Calculated properties

formula; symmetry; system; functional; net spin moment [μB/atom]
CeSbTe; P4/nmm; (100)-oriented surface, slab thickness = 8.6 Å; PBEsol+SOC; 0.20